compound  symmetry  case  theory  volume [Å³ per atom]
ordered In0.5Ga0.5Te  No. 140  (001) biaxial strain, ε = +1.2%  DFT (r2SCAN)  31.5